| Crystal | Case | Theory | Remark | Result |
|---|---|---|---|---|
| Ge(110) with a single hydrogen atom chemisorbed on each first-layer germanium atom | etch step (*Ge)(*GeH)2Ge• + SF4(g) → (*Ge)(*GeH)2GeF + SF3(g) (the dangling bond taking F from SF4), A_cell = 1.36 nm² | r2SCAN+rVV10 | - | Ge-F distance at the transition state (a bond that the reaction forms) 2.35 Å; scissile F–S bond length in the transition structure 1.88 Å; lower bound for the imaginary wavenumber at the transition state 261 cm⁻¹ |
| bare Si0.5Ge0.5(100) surface, buckled-dimer p(2×2) phase | etch step (*Ge)2(*SiF)GeF → (*Ge)2GeF2 + *Si (F moving from its neighbour; once the site has reacted with 1 F2), A_cell = 1.22 nm² | r2SCAN+rVV10 | one random arrangement of the alloy | Ge-F distance at the transition state (a bond that the reaction forms) 1.90 Å; scissile Si–F bond length in the transition structure 2.47 Å |
| fluorinated r-GeO2(110) with 5.6 terminal F and 5.6 μ-F per nm² | etch step *GeF + HF(g) → *GeF-F + H (on 1 O) (HF splitting its H-F bond), A_cell = 1.07 nm² | r2SCAN+rVV10 | other bonds change too; sensitive to the slab's thickness | Ge-F distance at the transition state (a bond that the reaction forms) 1.99 Å; scissile F–H bond length in the transition structure 1.03 Å; lower bound for the imaginary wavenumber at the transition state 263 cm⁻¹ |